formula; symmetry; theory; result; experiment
rubidium gold indium chloride (RbAuInCl6); C2; r²SCAN+rVV10 shifted to the HSE06 gap; "refractive index at 589 nm at 40° to the c axis 1.73; refractive index n at 54° from [010] (λ = 589 nm) 1.86; refractive index n at 36° from [010] (λ = 589 nm) 1.88"; -
C7H9BrClNO4; P-1; r²SCAN+rVV10 shifted to the HSE06 gap; "RI at 589 nm (vibration direction 46° from a) 1.57; refractive index n at 23° from [010] (λ = 589 nm) 1.78; refractive index at 589 nm at 22° to the c axis 1.87"; -
Nb3O7Cl; Pnma; r²SCAN shifted to the HSE06 gap; "real part of the refractive index for E ∥ a at 589 nm 2.24; index of refraction along b at a wavelength of 589 nm 2.38; c-axis refractive index at 589 nm 2.25"; -
C5H2Cl2N4; P212121; r²SCAN+rVV10 shifted to the HSE06 gap; "real part of the refractive index for E ∥ a at 589 nm 1.90; index of refraction along b at a wavelength of 589 nm 2.01; c-axis refractive index at 589 nm 1.72"; -
lithium yttrium bismuth sulfide (LiY4BiS8); R3m; r²SCAN shifted to the HSE06 gap + spin-orbit coupling; "refractive index for 589 nm light polarised normal to the c axis 2.57; c-axis refractive index at 589 nm 2.62"; -
zinc molybdenum oxide (ZnMo2O7); P21; r²SCAN shifted to the HSE06 gap; "refractive index at 589 nm at 3° to the c axis 1.87; index of refraction along b at a wavelength of 589 nm 1.93; n (λ = 589 nm, E nearly ⊥ bc) 1.96"; -
potassium thallium zirconium fluoride (KTlZrF6); P-31c; r²SCAN shifted to the HSE06 gap; "refractive index for 589 nm light polarised normal to the c axis 1.55; c-axis refractive index at 589 nm 1.54"; -
BiI3; P-31m; r²SCAN shifted to the HSE06 gap + spin-orbit coupling; "refractive index for 589 nm light polarised normal to the c axis 3.85; c-axis refractive index at 589 nm 3.51"; BiI3 (R-3): refractive index = 2.48 (single crystal, in the basal plane), refractive index = 2.26 (single crystal, along c)
Zn2(PO4)(OH); P-1; r²SCAN shifted to the HSE06 gap; "refractive index at 589 nm at 36° to the c axis 1.66; RI at 589 nm (vibration direction 52° from a) 1.69; refractive index n at 41° from [010] (λ = 589 nm) 1.69"; -
barium indium arsenide (BaInAs); P3m1; r²SCAN+rVV10 shifted to the HSE06 gap; "refractive index for 589 nm light polarised normal to the c axis 3.91; c-axis refractive index at 589 nm 3.31"; -
ruthenium molybdenum selenide (RuMo2Se4); P-1; r²SCAN shifted to the HSE06 gap; "refractive index at 589 nm at 11° to the c axis 3.81; refractive index n at 14° from [010] (λ = 589 nm) 4.19; n (λ = 589 nm, E nearly ⊥ bc) 4.67"; -
NaSm3Ti2Sb2O14; C2/m; r²SCAN shifted to the HSE06 gap; "real part of the refractive index for E ∥ a at 589 nm 2.06; index of refraction along b at a wavelength of 589 nm 2.07; RI (λ = 589 nm, ⊥ ab plane) 2.13"; -
Mn3Sb2O4I4; Cmce; r²SCAN+U+rVV10 shifted to the HSE06 gap; "real part of the refractive index for E ∥ a at 589 nm 2.35; index of refraction along b at a wavelength of 589 nm 2.18; c-axis refractive index at 589 nm 2.18"; -
BaWTeO5F2; P21/c; r²SCAN shifted to the HSE06 gap; "RI at 589 nm (vibration direction 6° from a) 1.91; index of refraction along b at a wavelength of 589 nm 2.01; refractive index at 589 nm approximately along c* 2.05"; -
lithium manganese iodide (Li2MnI4); I-42m; r²SCAN+U+rVV10 shifted to the HSE06 gap; "refractive index for 589 nm light polarised normal to the c axis 1.96; c-axis refractive index at 589 nm 1.92"; -
CsAsP2O8; R-3; r²SCAN shifted to the HSE06 gap; "refractive index for 589 nm light polarised normal to the c axis 1.64; c-axis refractive index at 589 nm 1.68"; -
strontium iron fluoride (SrFeF5); P21/c; r²SCAN+U shifted to the HSE06 gap; "c-axis refractive index at 589 nm 1.47; index of refraction for 589 nm light polarized perpendicular to the bc-plane 1.49; index of refraction along b at a wavelength of 589 nm 1.49"; -
sodium iron chromium oxide (NaFeCr2O8); C2/m; r²SCAN+U shifted to the HSE06 gap; "refractive index at 589 nm at 40° to the c axis 2.26; RI at 589 nm (vibration direction 40° from a) 2.30; index of refraction along b at a wavelength of 589 nm 2.36"; -
BaAg2MnV2O8; P-3; r²SCAN+U shifted to the HSE06 gap; "refractive index for 589 nm light polarised normal to the c axis 2.23; c-axis refractive index at 589 nm 2.24"; -
RbPb2P5O15; Pc; r²SCAN shifted to the HSE06 gap; "real part of the refractive index for E ∥ a at 589 nm 1.72; index of refraction along b at a wavelength of 589 nm 1.73; RI (λ = 589 nm, ⊥ ab plane) 1.73"; -
CrAsO4; Pnma; r²SCAN+U shifted to the HSE06 gap; "real part of the refractive index for E ∥ a at 589 nm 1.98; index of refraction along b at a wavelength of 589 nm 2.01; c-axis refractive index at 589 nm 1.96"; -
thallium silver magnesium sulfide (TlAgMg2S4); I-42m; r²SCAN shifted to the HSE06 gap; "refractive index for 589 nm light polarised normal to the c axis 2.81; c-axis refractive index at 589 nm 2.62"; -
MoTeS; R3m; r²SCAN+rVV10 shifted to the HSE06 gap; "refractive index for 589 nm light polarised normal to the c axis 5.55; c-axis refractive index at 589 nm 4.03"; -
BaSb2S4; Cmcm; r²SCAN+rVV10 shifted to the HSE06 gap; "real part of the refractive index for E ∥ a at 589 nm 4.17; index of refraction along b at a wavelength of 589 nm 4.00; c-axis refractive index at 589 nm 4.42"; -
MnFe(PO4)2; P21/m; r²SCAN+U shifted to the HSE06 gap; "RI at 589 nm (vibration direction 28° from a) 1.86; index of refraction along b at a wavelength of 589 nm 1.97; refractive index at 589 nm at 29° to the c axis 2.01"; -
C15H16N2O3; P-1; r²SCAN+rVV10 shifted to the HSE06 gap; "refractive index n at 57° from [010] (λ = 589 nm) 1.64; RI at 589 nm (vibration direction 15° from a) 1.74; refractive index n at 38° from [010] (λ = 589 nm) 1.96"; -
Li4Ce3YSe8; R-3m; r²SCAN shifted to the HSE06 gap; "refractive index for 589 nm light polarised normal to the c axis 2.44; c-axis refractive index at 589 nm 2.32"; -
CsKCl2F2; I4mm; r²SCAN shifted to the HSE06 gap; "refractive index for 589 nm light polarised normal to the c axis 1.49; c-axis refractive index at 589 nm 2.02"; -
vanadium iodide (VI2); R-3m; r²SCAN+U+rVV10 shifted to the HSE06 gap; "refractive index for 589 nm light polarised normal to the c axis 2.25; c-axis refractive index at 589 nm 2.16"; -
Co(OH)2; C2/m; r²SCAN+U+rVV10 shifted to the HSE06 gap; "refractive index at 589 nm at 25° to the c axis 1.76; RI at 589 nm (vibration direction 26° from a) 1.78; index of refraction along b at a wavelength of 589 nm 1.79"; -
strontium promethium plutonium nitride (Sr3Pm2PuN6); C2/m; r²SCAN shifted to the HSE06 gap; "refractive index at 589 nm at 3° to the c axis 2.72; index of refraction along b at a wavelength of 589 nm 3.02; n (λ = 589 nm, E nearly ⊥ bc) 3.11"; -
cerium copper indium sulfide (CeCuInS3); Cmcm; r²SCAN shifted to the HSE06 gap; "real part of the refractive index for E ∥ a at 589 nm 3.59; index of refraction along b at a wavelength of 589 nm 3.13; c-axis refractive index at 589 nm 4.17"; -